{"formula": "otherwise unpassivated InAs(110) surface", "case": "reaction C2H5* + H* → C2H6(g) (recombinative desorption) at two top atoms that face each other across a trough (In-C2H5 and As-H), 1.57 nm² cell", "xc": "r²SCAN+rVV10", "Bader atomic charge Q(In) of the reacting atom in the transition-state structure [e]": 0.86, "Bader atomic charge Q(As) of the reacting atom in the transition-state structure [e]": -0.64, "Bader atomic charge Q(H) of the reacting atom in the transition-state structure [e]": 0.08, "Bader atomic charge Q(C) of the reacting atom in the transition-state structure [e]": -0.37}
{"formula": "bare InP(110)", "case": "reaction N2H4 → NHNH2* + H* (dissociative adsorption), 1.47 nm² cell", "xc": "r²SCAN+rVV10", "Bader atomic charge Q(In) of the reacting atom in the transition-state structure [e]": 1.06, "Bader atomic charge Q(P) of the reacting atom in the transition-state structure [e]": -0.74, "Bader atomic charge Q(N) of the reacting atom in the transition-state structure [e]": -0.78, "Bader atomic charge Q(H) of the reacting atom in the transition-state structure [e]": 0.07}